Computed values

* clean Si(001)-2×1, band of the symmetric Ge-H stretch of GeH3 bonded to Si (one mode per cell) at the reacting site after the step GeH4(g) → GeH3* + H* (at the two atoms of one dimer (bare Si and bare Si)), 2.4 nm² cell: rev-vdW-DF2 (remark: the product may have lower forms) mean length of the stretching bonds 1.543 Å
* the aqueous cleavage of the Si-N bond of Si(OSiH3)3-NHSiH3 (a cluster model of silicon oxynitride) by H3PO4, 3 further explicit waters, etchant at 1 mol/L, associative path: ωB97M-V/SMD//B3LYP-D4 (remark: this method missed its lab check) Gibbs energy of the reactant complex relative to the separated reactants (25 °C) 28.4 kJ/mol, Gibbs energy of the first transition state relative to the separated reactants (Si-O forms, 25 °C) 56.5 kJ/mol, Gibbs energy of the intermediate relative to the separated reactants (adduct, 25 °C) 17.1 kJ/mol, Gibbs energy of the second transition state relative to the separated reactants (Si-N breaks, 25 °C) 22.1 kJ/mol, Gibbs energy of the product complex relative to the separated reactants (25 °C) -18.4 kJ/mol
* Hf₀.₅Zr₀.₅O₂:Ga (Pca2₁, 12.5% cation-site substitution, 3.12% of O sites vacant for charge balance), biaxially strained (+2%) (111) film, one Hf₁₄Zr₁₄Ga₄O₆₂ special quasi-random supercell, monodomain state, direction 1 the long axis and direction 3 the polar axis, with P measured from fluorite: r2SCAN+rVV10 (remark: the polar phase is strongly distorted) clamped-ion piezoelectric constant e33 0.38 C/m², internal-strain part of the piezoelectric constant e33 -1.91 C/m², clamped-ion elastic constant C33 424 GPa
* Ru(0001) with an adatom, reaction RuCl2(CO)* + CO(g) → RuCl2(CO)2* at the added Ru atom (originally bonded to 3 Ru), 1.57 nm² cell: rev-vdW-DF2//r2SCAN+rVV10 (remark: not checked against measurements; a state may be metastable; its electronic state is in doubt) reaction energy of the ligand's uptake -2.22 eV
* beta-gallium sesquioxide (C2/m), Hᵢ–Mg_{Ga} pair, defect charge 0, Ga site with CN = 6, host d(Ga–O) = 1.94–2.07 Å: DFT (r2SCAN) Bader charge of Ga (one atom 4.1 Å from the defect's centre) 2.00 e
* rutile germanium(IV) oxide (P4₂/mnm), Ru_{Ge} defect, minimum-energy configuration at every charge state: DD-r2SCAN (remark: not checked against measurements) transition level above valence band (0/-1) 3.55 eV, pressure coefficient of the transition level's height above the valence band (0/-1) 13 meV/GPa, pressure coefficient of the transition level's depth below the conduction band (0/-1) 39 meV/GPa
* a-BN (sp²), one He atom, diffusion bottleneck of a single cell, in an B7N7 ring, centered 2.01 Å from the closest atom of the guest-free glass, closest contact d(He–N) = 2.16 Å: r2SCAN+rVV10 (remark: not checked against measurements; the glass is a bond-switching model) barrier to permeation (highest point of the easiest path through the glass, relative to the free gas) 1.05 eV, barrier to diffusion (highest point of the easiest path through the glass, relative to the lowest site) 1.11 eV, zero-point correction to the barrier to permeation 0.07 eV
* ordered Hf₀.₅Zr₀.₅O₂ (P1̄), Ge_{Hf} defect, ordered alloy: DFT (r2SCAN) Bader charge of the Ge atom (defect charge +2) 2.47 e, Bader charge of the Ge atom (defect charge 0) 2.49 e, Bader charge of the Ge atom (defect charge -2) 1.42 e
* SiO₂/Si₀.₇₅Ge₀.₂₅(001) interface with the Si₀.₇₅Ge₀.₂₅ strained to Si, Si dangling bond (backed by two Si and one Ge, a centre of the Pb family) near the interface, 0.9 Å into the Si0.75Ge0.25 from interface 1, total charge 0, reaction: Si-H → H in one of that atom's back bonds: HSE06 + transition-state theory with a kT/h prefactor (remark: one path at one site in one model; this method missed its lab check) log10 of the zero-point-corrected forward rate per second (at 125 °C) -9.4, log10 of the zero-point-corrected forward rate per second (at 400 °C) 0.0
* gas-phase reaction HfF(NMe2)3 → HfF(NMe2)2 + NMe2: CCSD(T)//PBE0-D3(BJ) (remark: not checked against measurements) bond dissociation enthalpy at 298 K 395.7 kJ/mol
* Ag–Tl pair (neutral atoms, isolated), lowest-energy state found, zero impact parameter, as a function of c.m. collision energy: scalar-relativistic CCSD(T) (remark: not checked against measurements; lacks spin-orbit coupling, which matters here) distance of closest approach (at 1 eV) 2.087 Å, distance of closest approach (at 3 eV) 1.978 Å, distance of closest approach (at 10 eV) 1.782 Å, distance of closest approach (at 30 eV) 1.555 Å, distance of closest approach (at 100 eV) 1.277 Å
* t-ZrO₂ (101) slab in vacuum (P42/nmc, 5 cation layers), hkl for a 3.6 × 3.6 × 5.2 Å cell, ε_biax = -1.5%, bare: r2SCAN+rVV10 (remark: not checked against measurements) surface energy (mean of both faces, relative to the equally strained crystal) 1.36 J/m2, energy relative to the bulk monoclinic (P21/c) phase without strain 444.6 meV per cation, energy of the equally strained crystal that it was cut from relative to the bulk monoclinic (P21/c) phase without strain 70.7 meV per cation, magnitude of the difference between its faces' vacuum levels 0.00 eV
* the reaction MoO2(NH3)Cl2* → MoO2Cl2* + NH3* on Mo/N-terminated β-Mo2N(001): harmonic transition-state theory on r2SCAN+rVV10//rev-vdW-DF2 (remark: the same calculation in rev-vdW-DF2 missed its lab check on barriers; the program warned about an electronic state; a lower minimum than the products' lies just after the saddle) log10 of the backward rate constant in s⁻¹ (300 °C, per site at unit coverages) 4.3
* interstitial O in amorphous In-Ga-Zn oxide (In:Ga:Zn = 10:1:1), at a site where it rests at charge 0 as a peroxide ion, with O bonded to In at 2.29 Å, In at 2.37 Å, and O bonded to Zn at 2.07 Å, In at 2.18 Å, In at 2.30 Å, Fermi level at the conduction band minimum, against ½O2: DFT (r2SCAN) (remark: a learned potential made the glass; not checked against measurements, and a related check on crystals missed; a single hole may be bound too weakly; one site in one model) formation energy (charge -1) 0.26 eV
* gaseous CoClBr2, name: dibromochlorocobalt: ωB97M-V without VV10//ωB97X-D3(BJ) dipole moment 0.36 D
* the reaction Ta(N(CH3)2)(NH)* → Ta(HN(CH3)2)N* on N-terminated ε-TaN(10-11): optB88-vdW//rev-vdW-DF2 (remark: this method puts whole depositions too far uphill) reaction energy (each species adsorbed separately) 0.40 eV